DFT results

Q: What does DD-r2SCAN give for Al on Zn's site next to Li on Zn's site in InGaZnO4 (P2/m) (with its cations ordered, in its lowest form at each charge) (remark: not checked against measurements)?
A: The lowest principal value of the force dipole tensor at defect charge q = 0 (positive when it dilates the crystal) is -10.5 eV, the middle principal value of the elastic dipole tensor P_ij at q = 0 (positive = expands the crystal) is -9.1 eV and the largest eigenvalue of the defect force-dipole tensor at charge 0 (positive when the defect expands the lattice) is -8.1 eV.

Task: estimate the HSE06 result for N on O's site next to interstitial H in cubic Y2O3 (Ia-3) (in its lowest form at each charge) (remark: the pair may not be bound; not checked against measurements).
Answer: lowest principal elastic dipole moment at charge -2 and E_F = E_v (positive sign: defect expands the lattice) 5.5 eV, elastic dipole tensor, middle principal component, q = -2, E_F at VBM, positive if the defect expands the lattice 8.1 eV and highest principal component of the elastic dipole tensor, P_max (charge state -2, Fermi level at the valence band maximum, positive for expansion of the host) 9.9 eV

Task: estimate the PBEsol result for interstitial H in wurtzite BeO (P63mc) (in the lowest form on its migration path) (remark: a rival form or path lies close; not checked against measurements).
Answer: lowest principal elastic dipole moment at charge +1 and E_F = E_v (positive sign: defect expands the lattice) 3.1 eV, elastic dipole tensor, middle principal component, q = +1, E_F at VBM, positive if the defect expands the lattice 3.1 eV and highest principal component of the elastic dipole tensor, P_max (charge state +1, Fermi level at the valence band maximum, positive for expansion of the host) 12.7 eV

Task: estimate the r2SCAN result for an Ag interstitial defect in β-silicon nitride (lowest-energy configuration for each charge state) (remark: the supercell may bias an open shell's anisotropy; not checked against measurements).
Answer: lowest principal value of the force dipole tensor at defect charge q = 0 (positive when it dilates the crystal) 4.0 eV, middle principal value of the elastic dipole tensor P_ij at q = 0 (positive = expands the crystal) 9.9 eV and largest eigenvalue of the defect force-dipole tensor at charge 0 (positive when the defect expands the lattice) 9.9 eV

Task: estimate the r2SCAN result for Y on La's site in hexagonal La2O3 (P-3m1) (in its lowest form at each charge) (remark: not checked against measurements).
Answer: lowest principal value of the force dipole tensor at defect charge q = 0 (positive when it dilates the crystal) -6.5 eV, middle principal value of the elastic dipole tensor P_ij at q = 0 (positive = expands the crystal) -6.5 eV and largest eigenvalue of the defect force-dipole tensor at charge 0 (positive when the defect expands the lattice) -4.4 eV

Q: What does r2SCAN give for an As substitutional neighboring a Si interstitial in diamond cubic silicon (#227) (lowest-energy configuration for each charge state)?
A: The lowest principal elastic dipole moment at charge +1 and E_F = E_v (positive sign: defect expands the lattice) is 5.4 eV, the elastic dipole tensor, middle principal component, q = +1, E_F at VBM, positive if the defect expands the lattice is 7.9 eV and the highest principal component of the elastic dipole tensor, P_max (charge state +1, Fermi level at the valence band maximum, positive for expansion of the host) is 17.9 eV.

Task: estimate the r2SCAN result for Al-site Be in wurtzite aluminum nitride (lowest-energy configuration for each charge state) (remark: not checked against measurements).
Answer: lowest principal elastic dipole moment at charge -1 and E_F = E_v (positive sign: defect expands the lattice) -10.9 eV, elastic dipole tensor, middle principal component, q = -1, E_F at VBM, positive if the defect expands the lattice -1.8 eV and highest principal component of the elastic dipole tensor, P_max (charge state -1, Fermi level at the valence band maximum, positive for expansion of the host) -1.8 eV

Task: estimate the HSE06 result for Ga-site Fe in β-gallium(III) oxide (#12) (lowest-energy configuration for each charge state) (remark: the supercell may bias an open shell's anisotropy; not checked against measurements).
Answer: lowest principal value of the force dipole tensor at defect charge q = 0 (positive when it dilates the crystal) 1.9 eV, middle principal value of the elastic dipole tensor P_ij at q = 0 (positive = expands the crystal) 2.1 eV and largest eigenvalue of the defect force-dipole tensor at charge 0 (positive when the defect expands the lattice) 2.1 eV

Q: What does HSE06 give for Ga on Si's site in α-quartz SiO2 (P3221) (in its lowest form at each charge) (remark: not checked against measurements)?
A: The lowest principal elastic dipole moment at charge -1 and E_F = E_v (positive sign: defect expands the lattice) is 0.2 eV, the elastic dipole tensor, middle principal component, q = -1, E_F at VBM, positive if the defect expands the lattice is 1.1 eV and the highest principal component of the elastic dipole tensor, P_max (charge state -1, Fermi level at the valence band maximum, positive for expansion of the host) is 4.7 eV.

Q: What does r2SCAN give for Al-site Mg neighboring an O monovacancy in alpha-aluminum oxide (#167) (lowest-energy configuration for each charge state) (remark: not checked against measurements)?
A: The lowest principal elastic dipole moment at charge -1 and E_F = E_v (positive sign: defect expands the lattice) is -1.3 eV, the elastic dipole tensor, middle principal component, q = -1, E_F at VBM, positive if the defect expands the lattice is 7.2 eV and the highest principal component of the elastic dipole tensor, P_max (charge state -1, Fermi level at the valence band maximum, positive for expansion of the host) is 8.9 eV.

Task: estimate the HSE06 result for Os on Si's site in 4H-SiC (P63mc) (in its lowest form at each charge) (remark: not checked against measurements).
Answer: lowest principal elastic dipole moment at charge +1 and E_F = E_v (positive sign: defect expands the lattice) 3.9 eV, elastic dipole tensor, middle principal component, q = +1, E_F at VBM, positive if the defect expands the lattice 9.2 eV and highest principal component of the elastic dipole tensor, P_max (charge state +1, Fermi level at the valence band maximum, positive for expansion of the host) 10.9 eV

Q: What does PBEsol give for interstitial Ge in bixbyite In2O3 (Ia-3) (in the lowest form on its migration path) (remark: a rival form or path lies close; not checked against measurements)?
A: The lowest principal elastic dipole moment at charge +2 and E_F = E_v (positive sign: defect expands the lattice) is 14.2 eV, the elastic dipole tensor, middle principal component, q = +2, E_F at VBM, positive if the defect expands the lattice is 14.2 eV and the highest principal component of the elastic dipole tensor, P_max (charge state +2, Fermi level at the valence band maximum, positive for expansion of the host) is 23.2 eV.

Task: estimate the r2SCAN result for Ta on Hf's site in HfZrO4 (Pc) (an ordered alloy, in its lowest form at each charge) (remark: the supercell may bias an open shell's anisotropy; not checked against measurements).
Answer: lowest principal value of the force dipole tensor at defect charge q = 0 (positive when it dilates the crystal) -3.0 eV, middle principal value of the elastic dipole tensor P_ij at q = 0 (positive = expands the crystal) -2.1 eV and largest eigenvalue of the defect force-dipole tensor at charge 0 (positive when the defect expands the lattice) -1.1 eV

Task: estimate the HSE06 result for an O substitutional neighboring an O substitutional in diamond (carbon) (lowest-energy configuration for each charge state).
Answer: lowest principal elastic dipole moment at charge +2 and E_F = E_v (positive sign: defect expands the lattice) -2.2 eV, elastic dipole tensor, middle principal component, q = +2, E_F at VBM, positive if the defect expands the lattice -2.2 eV and highest principal component of the elastic dipole tensor, P_max (charge state +2, Fermi level at the valence band maximum, positive for expansion of the host) 27.8 eV

Q: What does r2SCAN give for P-site O neighboring Ga-site Si in cubic gallium(III) phosphide (lowest-energy configuration for each charge state) (remark: not checked against measurements)?
A: The lowest principal value of the force dipole tensor at defect charge q = 0 (positive when it dilates the crystal) is -16.1 eV, the middle principal value of the elastic dipole tensor P_ij at q = 0 (positive = expands the crystal) is -12.5 eV and the largest eigenvalue of the defect force-dipole tensor at charge 0 (positive when the defect expands the lattice) is 1.0 eV.

Task: estimate the r2SCAN result for Ni on Ti's site in anatase TiO2 (I41/amd) (in its lowest form at each charge) (remark: the supercell may bias an open shell's anisotropy; not checked against measurements).
Answer: lowest principal elastic dipole moment at charge -1 and E_F = E_v (positive sign: defect expands the lattice) -5.2 eV, elastic dipole tensor, middle principal component, q = -1, E_F at VBM, positive if the defect expands the lattice 1.2 eV and highest principal component of the elastic dipole tensor, P_max (charge state -1, Fermi level at the valence band maximum, positive for expansion of the host) 1.2 eV

Task: estimate the DD-r2SCAN result for a Mn substitutional in diamond-cubic germanium (#227) (lowest-energy configuration for each charge state).
Answer: lowest principal value of the force dipole tensor at defect charge q = 0 (positive when it dilates the crystal) -0.5 eV, middle principal value of the elastic dipole tensor P_ij at q = 0 (positive = expands the crystal) -0.5 eV and largest eigenvalue of the defect force-dipole tensor at charge 0 (positive when the defect expands the lattice) 5.9 eV

Q: What does r2SCAN give for Zn-site Si neighboring a Zn monovacancy in wurtzite zinc(II) oxide (in the lowest-energy configuration along its migration path) (remark: a rival form or path lies close; not checked against measurements)?
A: The lowest principal value of the force dipole tensor at defect charge q = 0 (positive when it dilates the crystal) is -4.6 eV, the middle principal value of the elastic dipole tensor P_ij at q = 0 (positive = expands the crystal) is -3.7 eV and the largest eigenvalue of the defect force-dipole tensor at charge 0 (positive when the defect expands the lattice) is -1.2 eV.

Task: estimate the HSE06 result for a vacancy of N in Si2N2O (Cmc21) (in its lowest form at each charge) (remark: not checked against measurements).
Answer: lowest principal elastic dipole moment at charge -1 and E_F = E_v (positive sign: defect expands the lattice) -14.2 eV, elastic dipole tensor, middle principal component, q = -1, E_F at VBM, positive if the defect expands the lattice 3.4 eV and highest principal component of the elastic dipole tensor, P_max (charge state -1, Fermi level at the valence band maximum, positive for expansion of the host) 8.2 eV

Task: estimate the DD-r2SCAN result for an O monovacancy in zircon-type ZrSiO4 (lowest-energy configuration for each charge state) (remark: not checked against measurements).
Answer: lowest principal elastic dipole moment at charge +2 and E_F = E_v (positive sign: defect expands the lattice) -4.8 eV, elastic dipole tensor, middle principal component, q = +2, E_F at VBM, positive if the defect expands the lattice 1.8 eV and highest principal component of the elastic dipole tensor, P_max (charge state +2, Fermi level at the valence band maximum, positive for expansion of the host) 12.8 eV

Q: What does HSE06 give for a Si monovacancy neighboring a H interstitial defect in zircon-type hafnium orthosilicate (lowest-energy configuration for each charge state) (remark: not checked against measurements)?
A: The lowest principal elastic dipole moment at charge -3 and E_F = E_v (positive sign: defect expands the lattice) is 11.4 eV, the elastic dipole tensor, middle principal component, q = -3, E_F at VBM, positive if the defect expands the lattice is 12.5 eV and the highest principal component of the elastic dipole tensor, P_max (charge state -3, Fermi level at the valence band maximum, positive for expansion of the host) is 21.1 eV.

Task: estimate the HSE06 result for Rh on Si's site in zinc-blende SiGe (F-43m) (an ordered alloy, in its lowest form at each charge) (remark: the same atoms are lower as another defect; the spin is unsure; not checked against measurements).
Answer: lowest principal elastic dipole moment at charge -1 and E_F = E_v (positive sign: defect expands the lattice) -7.8 eV, elastic dipole tensor, middle principal component, q = -1, E_F at VBM, positive if the defect expands the lattice -6.3 eV and highest principal component of the elastic dipole tensor, P_max (charge state -1, Fermi level at the valence band maximum, positive for expansion of the host) 9.8 eV

Task: estimate the r2SCAN result for an O interstitial neighboring an O interstitial in polar orthorhombic hafnia (#29) (lowest-energy configuration for each charge state) (remark: not checked against measurements).
Answer: lowest principal value of the force dipole tensor at defect charge q = 0 (positive when it dilates the crystal) 12.7 eV, middle principal value of the elastic dipole tensor P_ij at q = 0 (positive = expands the crystal) 13.4 eV and largest eigenvalue of the defect force-dipole tensor at charge 0 (positive when the defect expands the lattice) 26.7 eV

Task: estimate the r2SCAN result for O-site Cl neighboring an O monovacancy in monoclinic zirconium dioxide (#14) (in the lowest-energy configuration along its migration path) (remark: a rival form or path lies close; not checked against measurements).
Answer: lowest principal elastic dipole moment at charge +3 and E_F = E_v (positive sign: defect expands the lattice) 7.6 eV, elastic dipole tensor, middle principal component, q = +3, E_F at VBM, positive if the defect expands the lattice 11.3 eV and highest principal component of the elastic dipole tensor, P_max (charge state +3, Fermi level at the valence band maximum, positive for expansion of the host) 17.0 eV

Q: What does RPBE give for Ni-site Cr neighboring a Ni monovacancy in B31 nickel monosilicide (in the lowest-energy configuration along its migration path) (remark: a rival form or path lies close; not checked against measurements)?
A: The lowest principal elastic dipole moment (positive sign: defect expands the lattice) is -5.9 eV, the intermediate principal elastic dipole component (sign convention: positive = expansive) is -2.3 eV and the largest principal value of the elastic dipole tensor (positive for lattice expansion) is 1.2 eV.

Q: What does PBEsol give for Mo on Ti's site next to a vacancy of Ti in alpha-Ti (P63/mmc) (in the lowest form on its migration path) (remark: a rival form or path lies close; this method missed its lab check)?
A: The lowest principal elastic dipole moment (positive sign: defect expands the lattice) is -12.0 eV, the intermediate principal elastic dipole component (sign convention: positive = expansive) is -9.1 eV and the largest principal value of the elastic dipole tensor (positive for lattice expansion) is 0.6 eV.

Q: What does HSE06 give for Ga-site B neighboring a H interstitial defect in zinc-blende gallium(III) arsenide (#216) (lowest-energy configuration for each charge state)?
A: The lowest principal elastic dipole moment at charge -1 and E_F = E_v (positive sign: defect expands the lattice) is -9.1 eV, the elastic dipole tensor, middle principal component, q = -1, E_F at VBM, positive if the defect expands the lattice is -9.1 eV and the highest principal component of the elastic dipole tensor, P_max (charge state -1, Fermi level at the valence band maximum, positive for expansion of the host) is 0.5 eV.

Task: estimate the r2SCAN result for Ta on Rh's site next to a vacancy of Rh in Rh (Fm-3m) (in the lowest form on its migration path) (remark: a rival form or path lies close; the same calculation in PBEsol missed its lab check).
Answer: lowest principal elastic dipole moment (positive sign: defect expands the lattice) -4.3 eV, intermediate principal elastic dipole component (sign convention: positive = expansive) -2.2 eV and largest principal value of the elastic dipole tensor (positive for lattice expansion) -1.9 eV

Q: What does r2SCAN give for Ti-site Sc in C54 titanium disilicide (remark: not checked against measurements)?
A: The lowest principal elastic dipole moment (positive sign: defect expands the lattice) is 5.2 eV, the intermediate principal elastic dipole component (sign convention: positive = expansive) is 6.1 eV and the largest principal value of the elastic dipole tensor (positive for lattice expansion) is 8.4 eV.

Task: estimate the DD-r2SCAN result for Mg-site Tc in cubic magnesia (#225) (lowest-energy configuration for each charge state) (remark: the supercell may bias an open shell's anisotropy; not checked against measurements).
Answer: lowest principal elastic dipole moment at charge +1 and E_F = E_v (positive sign: defect expands the lattice) 2.4 eV, elastic dipole tensor, middle principal component, q = +1, E_F at VBM, positive if the defect expands the lattice 4.2 eV and highest principal component of the elastic dipole tensor, P_max (charge state +1, Fermi level at the valence band maximum, positive for expansion of the host) 4.2 eV

Q: What does HSE06 give for Ga-site Li neighboring a N monovacancy in alpha-gallium(III) nitride (lowest-energy configuration for each charge state) (remark: not checked against measurements)?
A: The lowest principal elastic dipole moment at charge +1 and E_F = E_v (positive sign: defect expands the lattice) is 7.9 eV, the elastic dipole tensor, middle principal component, q = +1, E_F at VBM, positive if the defect expands the lattice is 11.1 eV and the highest principal component of the elastic dipole tensor, P_max (charge state +1, Fermi level at the valence band maximum, positive for expansion of the host) is 12.5 eV.

Q: What does RPBE give for Al-site Mn in L12 scandium trialuminide (#221) (remark: not checked against measurements)?
A: The lowest principal elastic dipole moment (positive sign: defect expands the lattice) is -0.4 eV, the intermediate principal elastic dipole component (sign convention: positive = expansive) is -0.4 eV and the largest principal value of the elastic dipole tensor (positive for lattice expansion) is -0.2 eV.